ordered ZnSe0.5S0.5 (P-4m2) / r2SCAN meta-GGA / r2SCAN-BTE phonon thermal conductivity at 300 K, maximised over all directions: 19.94 W m⁻¹ K⁻¹
AuBaO2 (C2/m) / r2SCAN meta-GGA / r2SCAN-BTE phonon thermal conductivity at 300 K, maximised over all directions: 5.20 W m⁻¹ K⁻¹
Bi3Sr5O (Pnma), temperature: 300 / r2SCAN+rVV10 (remark: without scattering by electrons; metallic, and in good metals electrons carry most of the heat; the lattice part leaves out scattering by electrons, so may be too high) / r2SCAN-BTE phonon thermal conductivity at 300 K, maximised over all directions: 0.67 W m⁻¹ K⁻¹ / lattice contribution to the thermal conductivity at 300 K (directional average, single isotope per element, r2SCAN + BTE): 0.59 W m⁻¹ K⁻¹ / a-axis lattice thermal conductivity at 300 K (r2SCAN, phonon BTE): 0.52 W m⁻¹ K⁻¹ / b-axis κ_l at T = 300 K obtained by solving the BTE with the r²SCAN functional: 0.67 W m⁻¹ K⁻¹ / κ_L along c at 300 K (r2SCAN-BTE): 0.57 W m⁻¹ K⁻¹
BaNaP (P-62m) / r2SCAN meta-GGA / r2SCAN-BTE phonon thermal conductivity at 300 K, maximised over all directions: 2.50 W m⁻¹ K⁻¹